Calculations on a free-standing (011) slab of monoclinic (P21/c) HfO2 with 8 cation layers (pristine surfaces, ε_biaxial = +3%) with PBEsol on r2SCAN+rVV10 geometries (remark: not checked against measurements) yield a surface energy (mean of both faces, relative to the equally strained crystal) of 1.5 J/m2, an energy relative to the bulk monoclinic (P21/c) phase without strain of 520.1 meV per cation, an energy of the equally strained crystal that it was cut from relative to the bulk monoclinic (P21/c) phase without strain of 56.3 meV per cation and a magnitude of the difference between its faces' vacuum levels of 0.00 eV.